r2SCAN meta-GGA predicts that the (110) face of ZrNi4Sn [No. 216] has a surface energy of 1.79 J/m2. r2SCAN meta-GGA gives the (10-14) face of calcite LuBO3 a surface energy of 0.99 J/m2. r2SCAN meta-GGA gives the (11-1) surface of RuGa15Bi8P8 [P1] a surface energy of 0.63 J/m2. r2SCAN meta-GGA predicts that the (211) face of perovskite SrCoO3 has a surface energy of 0.88 J/m2. r2SCAN+rVV10 predicts that the (110) surface of BaCeO3 [Pm-3m] (remark: may be polar) has a surface energy of 2.48 J/m2. r2SCAN meta-GGA gives the (101) face of YRuIn5 [No. 123] a surface energy of 1.06 J/m2. r2SCAN meta-GGA predicts that the (114) surface of Cu4MnTe4 [I-42m] has a surface energy of 0.40 J/m2. r2SCAN meta-GGA gives the (011) face of β-LiGaO2 a surface energy of 1.46 J/m2.